Simulation summary

[PBEsol] Al11RuY [C2/m], Lu dopant on an Y site, substituted fraction x = 1/4: D(E) averaged from about 0.4 eV below to about 0.4 eV above E_F = 0.420 states/eV per atom
[r2SCAN+D4+SOC] CuAgO2(010) [P2_1/c], film thickness 6.5 Å (remark: doubtful: it includes the strain energy of another functional's geometry): surface energy per unit area = 1.58 J/m2